1. product-side complex on the gas-phase pathway from CH3CH2OH + Si(O)(OSiH3)3 to CH2CH2OH + Si(OH)(OSiH3)3, doublet; second reactant: a molecular model of a non-bridging oxygen, which is an Si-O radical; surface modeled: silica: r²SCAN-D4//ωB97X-D3(BJ) (remark: not checked against measurements) enthalpy at 298 K relative to the separated reactants -122.6 kJ/mol
2. reactant complex of the gas-phase reaction Si(CH3)3(N(CH3)2) + Si(OH)(OSiH3)3 → Si(OH)(CH3)3 + Si(OSiH3)3(N(CH3)2), singlet; second reactant: a molecular model of a lone silanol; surface modeled: silica: ωB97M-V//ωB97X-D3(BJ) (remark: not checked against measurements) enthalpy at 298 K relative to the separated reactants -50.5 kJ/mol
3. the reactant complex of the gas-phase oxidative addition Mo(CH2CHCH2)Cp(CO) + NH3 → MoH(CH2CHCH2)(NH2)Cp(CO), singlet: r²SCAN-D4//ωB97X-D3(BJ) (remark: not checked against measurements) enthalpy at 298 K relative to the separated reactants -118.9 kJ/mol
4. intermediate of the gas-phase ligand exchange NiCp2 + Al(CH3)3 → Ni(CH3)Cp + Al(CH3)2Cp, triplet, with both the old and the new bonds: PW6B95-D3(BJ)//ωB97X-D3(BJ) (remark: not checked against measurements) enthalpy at 298 K relative to the separated reactants 10.0 kJ/mol
5. intermediate in the gas-phase exchange of ligands between MoO2I2 and AlH3 to give MoH(O)2I and AlH2I, singlet, with both the old and the new bonds: PBE0-D3(BJ)//ωB97X-D3(BJ) (remark: not checked against measurements) enthalpy at 298 K relative to the separated reactants -87.5 kJ/mol
6. pre-reactive complex in the gas-phase reaction of AlF3 with (CH3)2NNH2 forming Al(CH3N(CH3)NH)F2 and HF, singlet: r²SCAN-D4//ωB97X-D3(BJ) (remark: not checked against measurements) enthalpy at 298 K relative to the separated reactants -190.0 kJ/mol
7. intermediate in the gas-phase exchange of ligands between IrF6 and Al(CH3)3 to give Ir(CH3)F5 and Al(CH3)2F, quartet, whose only reacting bonds are the old Ir-F and the new Al-F: PBE0-D3(BJ)//ωB97X-D3(BJ) (remark: not checked against measurements; strong spin-orbit coupling is left out) enthalpy at 298 K relative to the separated reactants -213.2 kJ/mol
8. reactant complex of the gas-phase silylation Cu(Me-amd) + Si2H6 → Cu(SiH3) + SiH3N(C(CH3)(NCH3))(CH3), singlet; Me-amd: N,N'-dimethylacetamidinate: PW6B95-D3(BJ)//ωB97X-D3(BJ) (remark: not checked against measurements) enthalpy at 298 K relative to the separated reactants -101.1 kJ/mol
9. an intermediate of the gas-phase ligand exchange MoF6 + AlH3 → MoHF5 + AlH2F, singlet, with both the old and the new bonds: r²SCAN-D4//ωB97X-D3(BJ) (remark: not checked against measurements) enthalpy at 298 K relative to the separated reactants -104.7 kJ/mol
10. intermediate in the gas-phase exchange of ligands between MoF5 and Al(CH3)2Cl to give MoClF4 and Al(CH3)2F, doublet, with both the old and the new bonds: ωB97M-V//ωB97X-D3(BJ) (ωB97X-V for some structures) (remark: not checked against measurements) enthalpy at 298 K relative to the separated reactants -147.6 kJ/mol
11. the reactant complex of the gas-phase abstraction Ti(CH3)Cl3 + H → Ti(CH3)Cl2 + HCl, doublet: r²SCAN-D4//ωB97X-D3(BJ) (remark: not checked against measurements) enthalpy at 298 K relative to the separated reactants -3.9 kJ/mol
12. gas-phase MoCl5 + SiH(CH3)3 ligand-exchange product complex before dissociation into MoHCl4 and SiCl(CH3)3, doublet: ωB97M-V//ωB97X-D3(BJ) (remark: not checked against measurements) enthalpy at 298 K relative to the separated reactants -96.5 kJ/mol
13. product complex of the gas-phase protolysis CoCp2 + CH3OH → Co(CH3O)Cp + CpH, doublet: PW6B95-D3(BJ)//ωB97X-D3(BJ) (remark: not checked against measurements) enthalpy at 298 K relative to the separated reactants 61.9 kJ/mol
14. reactant complex of the gas-phase reaction Si(CH3)2(N(CH3)2)2 + cyclo[NHSiH2NHSiH2] → Si(CH3)2(N(CH3)2)(NHSiH2NHSiH2N(CH3)2), singlet; second reactant: a molecular model of a silazane ring of two Si; surface modeled: silicon nitride: r²SCAN-D4//ωB97X-D3(BJ) (remark: not checked against measurements; a structure keeps a stray imaginary mode) enthalpy at 298 K relative to the separated reactants -23.1 kJ/mol
15. the product complex of the gas-phase ligand exchange WO2Cl2 + AlH3 → WH(O)2Cl + AlH2Cl, singlet: ωB97M-V//ωB97X-D3(BJ) (remark: not checked against measurements) enthalpy at 298 K relative to the separated reactants -157.7 kJ/mol
16. the reactant complex of the gas-phase reaction MoO2Br2 + SiF(OH)(OSiH3)2 → MoO(OSiF(OSiH3)2)(OH)Br2, singlet; second reactant: a molecular model of a silanol beside a fluoride; surface modeled: silica: ωB97M-V//ωB97X-D3(BJ) (remark: not checked against measurements) enthalpy at 298 K relative to the separated reactants -37.9 kJ/mol
17. gas-phase Nb(CH3)3Cl2 + AlH3 ligand-exchange product complex before dissociation into NbH(CH3)2Cl2 and AlH2(CH3), singlet: PBE0-D3(BJ)//ωB97X-D3(BJ) (remark: not checked against measurements) enthalpy at 298 K relative to the separated reactants -139.2 kJ/mol
18. reactant complex of the gas-phase abstraction Ir(EtCp)(chd) + CH3 → Ir(cyclo[C(CH2CH2)CHCHCHCH])(chd) + CH4, doublet; chd: 1,3-cyclohexadiene: ωB97M-V//ωB97X-D3(BJ) (remark: not checked against measurements) enthalpy at 298 K relative to the separated reactants -4.3 kJ/mol
19. reactant complex of the gas-phase reaction Ru(tmm)(CO)2 + SiH(OSiH3)3 → RuH(Si(OSiH3)3)(tmm)(CO)2, singlet; second reactant: a molecular model of a hydride; surface modeled: silica; tmm: trimethylenemethane: r²SCAN-D4//ωB97X-D3(BJ) (remark: not checked against measurements) enthalpy at 298 K relative to the separated reactants -122.5 kJ/mol
20. product complex for the gas-phase protonolysis reaction RuF5 + N2H4 → Ru(NH2NH)F4 + HF, quartet: PBE0-D3(BJ)//ωB97X-D3(BJ) (remark: not checked against measurements; spin-contaminated) enthalpy at 298 K relative to the separated reactants -207.4 kJ/mol
21. pre-reactive complex for the oxidative addition reaction IrCl(CO)2 + H2O → IrH(OH)Cl(CO)2 in the gas phase, singlet: ωB97M-V//ωB97X-D3(BJ) (remark: not checked against measurements) enthalpy at 298 K relative to the separated reactants -110.8 kJ/mol
22. the reactant complex of the gas-phase ligand exchange Al(CH3)2Cl + Al(C2H5)3 → Al(C2H5)(CH3)Cl + Al(C2H5)2(CH3), singlet: ωB97M-V//ωB97X-D3(BJ) (remark: not checked against measurements) enthalpy at 298 K relative to the separated reactants -103.8 kJ/mol
23. the product complex of the gas-phase protolysis IrCp(CO)2 + N2H4 → Ir(NH2NH)(CO)2 + CpH, singlet: PW6B95-D3(BJ)//ωB97X-D3(BJ) (remark: not checked against measurements) enthalpy at 298 K relative to the separated reactants 77.2 kJ/mol
24. precomplex for the vapor-phase conversion of MoCl5 and SiH(OSiH3)3 into Mo(Si(OSiH3)3)Cl4 and HCl, doublet; second reactant: a molecular model of a hydride; surface modeled: silica: PBE0-D3(BJ)//ωB97X-D3(BJ) (remark: not checked against measurements) enthalpy at 298 K relative to the separated reactants -41.7 kJ/mol
25. an intermediate of the gas-phase insertion ZrF4 + SiCl2 → Zr(SiCl2F)F3, singlet, with both the old and the new bonds: PW6B95-D3(BJ)//ωB97X-D3(BJ) (remark: not checked against measurements) enthalpy at 298 K relative to the separated reactants -97.4 kJ/mol
26. gas-phase TiF4 + AlH(CH3)2 ligand-exchange product complex before dissociation into TiHF3 and Al(CH3)2F, singlet: PBE0-D3(BJ)//ωB97X-D3(BJ) (remark: not checked against measurements) enthalpy at 298 K relative to the separated reactants -106.3 kJ/mol
27. reactant complex of the gas-phase reaction Ru(C2H5)Cp(CO)2 + Si(OH)(OSiH3)3 → RuCp(OH)(CO)2 + Si(OSiH3)3(CH2CH3), singlet; second reactant: a molecular model of a lone silanol; surface modeled: silica: PBE0-D3(BJ)//ωB97X-D3(BJ) (remark: not checked against measurements) enthalpy at 298 K relative to the separated reactants -31.1 kJ/mol
28. reactant complex of the gas-phase oxidative addition Ir(C2H4)Cp + HI → IrH(C2H4)CpI, singlet: PW6B95-D3(BJ)//ωB97X-D3(BJ) (remark: not checked against measurements) enthalpy at 298 K relative to the separated reactants -75.9 kJ/mol
29. the reactant complex of the gas-phase abstraction NiCl2 + H → NiCl + HCl, doublet: ωB97M-V//ωB97X-D3(BJ) (remark: not checked against measurements) enthalpy at 298 K relative to the separated reactants -136.3 kJ/mol
30. an intermediate of the gas-phase silylation RhCl(CO)2 + Si2H6 → Rh(SiH3)(CO)2 + SiH3Cl, singlet, whose only reacting bonds are the old Rh-Cl and the new Rh-Si, off the path: ωB97M-V//ωB97X-D3(BJ) (remark: not checked against measurements) enthalpy at 298 K relative to the separated reactants -131.0 kJ/mol
31. gas-phase Al(C2H5)3 + Al(CH3)3 ligand-exchange product complex before dissociation into Al(C2H5)2(CH3) and Al(C2H5)(CH3)2, singlet: r²SCAN-D4//ωB97X-D3(BJ) (remark: not checked against measurements) enthalpy at 298 K relative to the separated reactants -99.6 kJ/mol
32. reactant complex (RC) for the abstraction MoOF4(g) + SiCl3(g) → MoOF3(g) + SiCl3F(g), doublet: PW6B95-D3(BJ)//ωB97X-D3(BJ) (remark: not checked against measurements) enthalpy at 298 K relative to the separated reactants -22.0 kJ/mol